DFT results

Crystal & System & Theory & Remark & Initial-state Zn 1s binding-energy shift (relative to its element's mean in the defect-free film) [eV] \\
\hline
amorphous InGaZnO4 of low density (5.53 g/cm³) & Zn atom (neighbours O at 1.90, 1.99, 2.02, 2.21 and 2.36 Å; nearest metal Ga at 2.78 Å), defect-free, quenched sample 5 & r²SCAN & not checked against measurements; a learned potential made the glass & 0.05 \\